Computed values

* CsAg3S2 (space group C2/m): r²SCAN stiffness matrix element C<sub>46</sub> 6.4 GPa
* orthorhombic Ca<sub>3</sub>Cu<sub>2</sub> (space group Cmc2<sub>1</sub>): r2SCAN+rVV10 stiffness matrix element C<sub>11</sub> 54.4 GPa, stiffness matrix element C<sub>12</sub> 24.1 GPa, stiffness matrix element C<sub>13</sub> 23.0 GPa, stiffness matrix element C<sub>22</sub> 47.1 GPa, stiffness matrix element C<sub>23</sub> 18.1 GPa, stiffness matrix element C<sub>33</sub> 41.6 GPa
* orthorhombic Ta<sub>3</sub>Ru<sub>3</sub>Pt<sub>2</sub> (space group Pmmm): r²SCAN stiffness matrix element C<sub>11</sub> 455 GPa, stiffness matrix element C<sub>12</sub> 216 GPa, stiffness matrix element C<sub>13</sub> 195 GPa, stiffness matrix element C<sub>22</sub> 395 GPa, stiffness matrix element C<sub>23</sub> 222 GPa, stiffness matrix element C<sub>33</sub> 388 GPa
* tetragonal Sc<sub>2</sub>TiMnSi<sub>2</sub> (space group P-4m2): r²SCAN stiffness matrix element C<sub>11</sub> 146 GPa, stiffness matrix element C<sub>12</sub> 76.5 GPa, stiffness matrix element C<sub>13</sub> 61.2 GPa, stiffness matrix element C<sub>33</sub> 205 GPa, stiffness matrix element C<sub>44</sub> 69.3 GPa, stiffness matrix element C<sub>66</sub> 92.4 GPa
* KSbP2S6 (space group P21): r²SCAN stiffness matrix element C<sub>44</sub> 13.4 GPa, stiffness matrix element C<sub>55</sub> 10.5 GPa, stiffness matrix element C<sub>66</sub> 10.2 GPa, stiffness matrix element C<sub>15</sub> 1.6 GPa, stiffness matrix element C<sub>25</sub> -0.2 GPa, stiffness matrix element C<sub>35</sub> 4.7 GPa
* orthorhombic La<sub>2</sub>Ir<sub>2</sub>Cu (space group Immm): r²SCAN stiffness matrix element C<sub>44</sub> 10.3 GPa, stiffness matrix element C<sub>55</sub> 15.9 GPa, stiffness matrix element C<sub>66</sub> 24.2 GPa
* monoclinic TiMn<sub>2</sub>Pd<sub>8</sub> (space group C2/m): r²SCAN stiffness matrix element C<sub>46</sub> 4.1 GPa
* monoclinic Sr<sub>2</sub>Ag<sub>2</sub>ZrS<sub>5</sub> (space group C2/m): r²SCAN stiffness matrix element C<sub>44</sub> 33.7 GPa, stiffness matrix element C<sub>55</sub> 33.3 GPa, stiffness matrix element C<sub>66</sub> 31.3 GPa, stiffness matrix element C<sub>15</sub> -3.5 GPa, stiffness matrix element C<sub>25</sub> -3.5 GPa, stiffness matrix element C<sub>35</sub> 4.4 GPa
* triclinic LiCaP<sub>3</sub>O<sub>9</sub> (space group P-1): r²SCAN stiffness matrix element C<sub>44</sub> 28.5 GPa, stiffness matrix element C<sub>55</sub> 28.7 GPa, stiffness matrix element C<sub>66</sub> 34.8 GPa, stiffness matrix element C<sub>14</sub> 7.0 GPa, stiffness matrix element C<sub>15</sub> 1.3 GPa, stiffness matrix element C<sub>16</sub> -12.4 GPa
* monoclinic Y<sub>4</sub>S<sub>3</sub> (space group C2/m): r²SCAN stiffness matrix element C<sub>46</sub> -10.2 GPa
* orthorhombic SrCo<sub>2</sub>SbN (space group Cmcm): r²SCAN stiffness matrix element C<sub>44</sub> 45.4 GPa, stiffness matrix element C<sub>55</sub> 61.3 GPa, stiffness matrix element C<sub>66</sub> 42.6 GPa
* SrCaFe2As2F2 (space group P4mm): r²SCAN stiffness matrix element C<sub>11</sub> 133 GPa, stiffness matrix element C<sub>12</sub> 39.5 GPa, stiffness matrix element C<sub>13</sub> 47.3 GPa, stiffness matrix element C<sub>33</sub> 93.6 GPa, stiffness matrix element C<sub>44</sub> 43.2 GPa, stiffness matrix element C<sub>66</sub> 44.9 GPa
* Tb6Br7 (space group C2/m): r2SCAN+rVV10 stiffness matrix element C<sub>44</sub> 18.9 GPa, stiffness matrix element C<sub>55</sub> 19.8 GPa, stiffness matrix element C<sub>66</sub> 22.9 GPa, stiffness matrix element C<sub>15</sub> -4.4 GPa, stiffness matrix element C<sub>25</sub> -3.6 GPa, stiffness matrix element C<sub>35</sub> -3.8 GPa
* tetragonal FeNiIrZn (space group I-4m2): r²SCAN stiffness matrix element C<sub>11</sub> 299 GPa, stiffness matrix element C<sub>12</sub> 114 GPa, stiffness matrix element C<sub>13</sub> 205 GPa, stiffness matrix element C<sub>33</sub> 238 GPa, stiffness matrix element C<sub>44</sub> 128 GPa, stiffness matrix element C<sub>66</sub> 83.3 GPa
* orthorhombic CaV<sub>2</sub>O<sub>6</sub> (space group C222): r²SCAN stiffness matrix element C<sub>44</sub> 13.6 GPa, stiffness matrix element C<sub>55</sub> 15.1 GPa, stiffness matrix element C<sub>66</sub> 17.4 GPa
* rhombohedral Mg<sub>2</sub>SeS (space group R-3m): r²SCAN stiffness matrix element C<sub>11</sub> 142 GPa, stiffness matrix element C<sub>12</sub> 39.0 GPa, stiffness matrix element C<sub>13</sub> 36.6 GPa, stiffness matrix element C<sub>33</sub> 144 GPa, stiffness matrix element C<sub>44</sub> 49.9 GPa, stiffness matrix element C<sub>14</sub> -3.4 GPa
* orthorhombic MnPdS<sub>4</sub> (space group Imma): r²SCAN stiffness matrix element C<sub>11</sub> 96.7 GPa, stiffness matrix element C<sub>12</sub> 22.0 GPa, stiffness matrix element C<sub>13</sub> 32.3 GPa, stiffness matrix element C<sub>22</sub> 87.7 GPa, stiffness matrix element C<sub>23</sub> 42.4 GPa, stiffness matrix element C<sub>33</sub> 74.8 GPa
* C14 Laves phase NbFe<sub>2</sub> (space group P6<sub>3</sub>/mmc): r²SCAN stiffness matrix element C<sub>11</sub> 308 GPa, stiffness matrix element C<sub>12</sub> 111 GPa, stiffness matrix element C<sub>13</sub> 98.6 GPa, stiffness matrix element C<sub>33</sub> 333 GPa, stiffness matrix element C<sub>44</sub> 79.4 GPa
* orthorhombic La<sub>3</sub>Zn<sub>2</sub>Ga<sub>9</sub> (space group Immm): r²SCAN stiffness matrix element C<sub>11</sub> 140 GPa, stiffness matrix element C<sub>12</sub> 53.9 GPa, stiffness matrix element C<sub>13</sub> 40.1 GPa, stiffness matrix element C<sub>22</sub> 108 GPa, stiffness matrix element C<sub>23</sub> 50.8 GPa, stiffness matrix element C<sub>33</sub> 119 GPa
* monoclinic C<sub>2</sub>H<sub>6</sub>N<sub>6</sub>O<sub>2</sub> (space group Cc): r2SCAN+rVV10 stiffness matrix element C<sub>44</sub> 20.7 GPa, stiffness matrix element C<sub>55</sub> 10.0 GPa, stiffness matrix element C<sub>66</sub> 9.4 GPa, stiffness matrix element C<sub>15</sub> 0.1 GPa, stiffness matrix element C<sub>25</sub> 9.0 GPa, stiffness matrix element C<sub>35</sub> 12.0 GPa
* triclinic Li<sub>11</sub>Nb<sub>12</sub>O<sub>36</sub> (space group P1): r²SCAN stiffness matrix element C<sub>24</sub> 9.9 GPa, stiffness matrix element C<sub>25</sub> -2.3 GPa, stiffness matrix element C<sub>26</sub> 2.8 GPa, stiffness matrix element C<sub>34</sub> 1.3 GPa, stiffness matrix element C<sub>35</sub> 1.4 GPa, stiffness matrix element C<sub>36</sub> 0.1 GPa
* triclinic BiFeO(AsO<sub>4</sub>) (space group P-1): r2SCAN+U stiffness matrix element C<sub>11</sub> 123 GPa, stiffness matrix element C<sub>12</sub> 43.4 GPa, stiffness matrix element C<sub>13</sub> 46.3 GPa, stiffness matrix element C<sub>22</sub> 123 GPa, stiffness matrix element C<sub>23</sub> 44.2 GPa, stiffness matrix element C<sub>33</sub> 127 GPa
* orthorhombic Sc<sub>3</sub>Se<sub>4</sub> (space group Cmmm): r²SCAN stiffness matrix element C<sub>44</sub> 39.6 GPa, stiffness matrix element C<sub>55</sub> 55.0 GPa, stiffness matrix element C<sub>66</sub> 38.1 GPa
* triclinic Sr<sub>3</sub>Ru<sub>2</sub>O<sub>9</sub> (space group P-1): r²SCAN stiffness matrix element C<sub>24</sub> -12.8 GPa, stiffness matrix element C<sub>25</sub> -1.2 GPa, stiffness matrix element C<sub>26</sub> -15.3 GPa, stiffness matrix element C<sub>34</sub> -17.7 GPa, stiffness matrix element C<sub>35</sub> 0.6 GPa, stiffness matrix element C<sub>36</sub> -2.4 GPa